Computed values

- Pt₃Sn(0001) surface (space group No. 194), film thickness 9.2 Å: MS-PBEl density of states within about 0.2 eV of the Fermi energy 0.743 states/eV per atom
- FrVTe₂ (space group No. 15), Cs dopant on a Fr site, 25% Cs substitution: HSE06 (remark: doubtful) calculated largest eigenvalue gap in the neighborhood of the Fermi level 0.601 eV, calculated energy of the lowest unoccupied state relative to the highest occupied state 0.601 eV
- scandium oxychloride (ScOCl) (space group No. 59), 2D sheet, 3-layer: SG4 (remark: doubtful) hole eff. mass (directional harmonic avg.) 0.766 m_e
- LaY₅As₆(010) surface (space group No. 12), film thickness 18.5 Å: PBEsol work function Φ 3.97 eV
- YCuS₂(001) surface (space group No. 19), film thickness 18.5 Å: PBEsol calculated electronic band gap 1.00 eV
- ordered PbSe₀.₃₇₅Te₀.₆₂₅ (space group No. 10), neutral Te vacancy (site 1 of 3), supercell of 32 atoms: HSE06 calculated largest eigenvalue gap in the neighborhood of the Fermi level 0.254 eV, calculated energy of the lowest unoccupied state relative to the highest occupied state 0.254 eV
- BaSbO2Cl (space group Cmcm), (100) surface, 8.7 Å film: sX-LDA calculated E_g (direct) 2.268 eV
- KCoCl3 (space group P63/mmc), (10-10) surface, 11.8 Å film: SCAN+rVV10 (remark: doubtful: it includes the strain energy of another functional's geometry) surface energy 0.11 J m⁻²
- FeW₃(110) surface (space group No. 225), film thickness 6.5 Å: PBEsol density of states within about 0.2 eV of the Fermi energy 0.985 states/eV per atom, electron spin polarization in an energy window around E_F 0.06 %, highest spin moment of any atom 2.092 μB
- Ge₂TeS₂ (space group No. 9), Sn dopant on a Ge site (4-fold site), sublattice concentration 1/12: EV93 calculated largest eigenvalue gap in the neighborhood of the Fermi level 1.581 eV, calculated energy of the lowest unoccupied state relative to the highest occupied state 1.581 eV
- Mg3CdSn2O8 (space group C2/m), neutral O vacancy (next to 1 Cd, 1 Mg and 2 Sn), 28-atom cell: HSE06 calculated largest eigenvalue gap in the neighborhood of the Fermi level 1.925 eV, calculated energy of the lowest unoccupied state relative to the highest occupied state 1.925 eV
- Pt₇Pd (space group No. 225), Al dopant on a Pt site (next to 12 Pt), sublattice concentration 1/28: r2SCAN density of states within about 0.4 eV of the Fermi energy 1.328 states/eV per atom
- Ir2Al3 (space group P-3m1), neutral Ir interstitial, 45-atom cell: r2SCAN density of states within about 0.4 eV of the Fermi energy 0.421 states/eV per atom
- ZnCr₂SnO₆ (space group No. 146), N dopant on an O site (site 2 of 2), sublattice concentration 1/24: HSE06 calculated energy of the lowest unoccupied state relative to the highest occupied state 1.744 eV, cell spin magnetic moment 23 μB, highest spin moment of any atom 2.893 μB
- Ir₄Al, (100)-cut slab, approximately 9 Å thick, {310} in cubic notation, with platinum replacing the outermost iridium: LDA density of states within about 0.2 eV of the Fermi energy 0.866 states/eV per atom
- breyite (calcium metasilicate) (space group No. 2), Ag dopant on a Ca site (site 1 of 3), sublattice concentration 1/6: HSE06 calculated largest eigenvalue gap in the neighborhood of the Fermi level 3.396 eV, calculated energy of the lowest unoccupied state relative to the highest occupied state 2.182 eV, cell spin magnetic moment 1 μB, highest spin moment of any atom 0.580 μB